Calculated properties

1. unsupported 12-cation-layer ZrO₂ (001) slab cleaved from the tetragonal P42/nmc phase, indices based on a 3.6 × 3.6 × 5.2 Å unit cell, bare surfaces: r²SCAN+rVV10 (remark: not checked against measurements) surface stress along the cell's 5.08 Å edge (positive if tensile) 2.12 N/m, surface stress perpendicular to the cell's 5.08 Å edge (positive if tensile) 2.12 N/m, magnitude of the shear surface stress along the cell's 5.08 Å edge 5.88 N/m